{"formula": "ScZrInN", "sg": "P63mc", "xc": "r²SCAN, from the Fermi surface", "direction-averaged plasma frequency [eV]": 3.65}
{"formula": "CsTaO3", "sg": "R-3", "xc": "DFT-r2SCAN", "V/N [A^3/atom]": 18.1}